DFT results

[transition-state theory on ωB97M-V//r²SCAN+rVV10] methylated a-SiO2 (SiOCH model) with 2.8 Si-CH3 and 1.4 OH per nm², reaction O-H* + MoOCl4 → O-MoCl4(OH)*, 1.45 nm² supercell, gas pressure 10 Pa (remark: r2SCAN+rVV10 missed its lab check on sticking probabilities; one patch of a glass that a learned potential made; the product can fall back, so it assumes a further step that takes 1 s; the slab may have a lower form; with estimated vibrations): log10 of the net rate per site in s⁻¹, ignoring competing reactions (150 °C) = -17.1, log10 of the net rate per site in s⁻¹, ignoring competing reactions (250 °C) = -16.5, log10 of the net rate per site in s⁻¹, ignoring competing reactions (350 °C) = -16.1, log10 of the net rate per site in s⁻¹, ignoring competing reactions (450 °C) = -15.8
[transition-state theory on rev-vdW-DF2//r²SCAN+rVV10] a-Si3N4 with an areal density of 4.3 per nm² for NH2 and 4.3 per nm² for NH, reaction [C6H4N3]* + MoO2Cl2 → Cl* + [C6H4N3]MoO2Cl at a full inhibitor layer of benzotriazole (bound by benzotriazole + NH2* → C6H4N3* + NH3; 3.4 per nm²), 1.16 nm² supercell, gas pressure 10 Pa (remark: not checked against measurements; an unconfirmed saddle; its edge-sharing tetrahedra may be unusually reactive; one patch of a glass that a learned potential made; the slab has a lower form; with estimated vibrations): log10 of the net rate per site in s⁻¹, ignoring competing reactions (250 °C) = -9.1, log10 of the net rate per site in s⁻¹, ignoring competing reactions (400 °C) = -7.2, log10 of the net rate per site in s⁻¹, ignoring competing reactions (550 °C) = -6.0
[transition-state theory on optB88-vdW//r²SCAN+rVV10] clean (110) surface of tungsten, reaction [C4H12NSi]* + Mo(NMe2)4 → NMe2* + [C4H12NSi]Mo(NMe2)3* (Mo(NMe2)4 = tetrakis(dimethylamido)molybdenum) at a full inhibitor layer of bis(dimethylamino)dimethylsilane (bound by SiMe2(NMe2)2 → SiC4H12N* + C2H6N*; 1.3 per nm²), 1.48 nm² supercell, gas pressure 10 Pa (remark: not checked against measurements; from a constrained structure, not a true saddle; the final products' energy is unknown; with estimated vibrations): log10 of the net rate per site in s⁻¹, ignoring competing reactions (150 °C) = -42.5, log10 of the net rate per site in s⁻¹, ignoring competing reactions (250 °C) = -35.6, log10 of the net rate per site in s⁻¹, ignoring competing reactions (350 °C) = -30.8
[transition-state theory on optB88-vdW//r²SCAN+rVV10] clean (0001) surface of ruthenium, reaction [C2H3O2]* + Ta(NMe2)5 → NMe2* + [C2H3O2]Ta(NMe2)4* (Ta(NMe2)5 = pentakis(dimethylamido)tantalum) at a full inhibitor layer of acetic acid (bound by AcOH → C2H3O2* + ½ H2; 7.6 per nm²), 1.57 nm² supercell, gas pressure 10 Pa (remark: not checked against measurements; a surface atom is drawn up, over an unknown barrier; from a constrained structure, not a true saddle; the final products' energy is unknown; with estimated vibrations): log10 of the net rate per site in s⁻¹, ignoring competing reactions (150 °C) = -77.8, log10 of the net rate per site in s⁻¹, ignoring competing reactions (250 °C) = -64.2, log10 of the net rate per site in s⁻¹, ignoring competing reactions (350 °C) = -54.8